Simulation summary

Within r2SCAN+U, 2H-BaMnO3 (P63/mmc, #194) is found to have a calculated min. direct gap of 2.75 eV.